## Ga₂SbP (P-4m2), Te dopant on a P site (TeP), 1 in every 8 substituted
PBE results
remark: doubtful: it includes the strain energy of another functional's geometry
substitution energy: 0.37 eV